DFT results

At the PET-OMat-S (machine-learned potential) level, Tl₂GeBr₃Cl₂I (space group #8) (remark: without LO-TO splitting) shows a highest optical phonon frequency at Γ of 267 cm⁻¹.
At the PET-OMAD-S (machine-learned potential) level, CaTaN2 (space group I41/amd) (remark: without LO-TO splitting) shows a highest optical phonon frequency at Γ of 605 cm⁻¹.